At the G0W0 with the Bethe-Salpeter equation (from r2SCAN) level, KCl₃ (space group Pa-3, #205) shows a calculated optical band gap (G0W0-BSE) of 2.98 eV, a lowest direct exciton energy (G0W0+BSE) of 3.01 eV and a calculated excitonic binding energy entering the optical bandgap of 2.79 eV.
According to G0W0 with the Bethe-Salpeter equation (from r2SCAN), Ba₂OsH₆ (space group Fm-3m, #225) (remark: estimated for the indirect exciton, with the direct one at 2.80 eV) has a calculated optical band gap (G0W0-BSE) of 2.53 eV.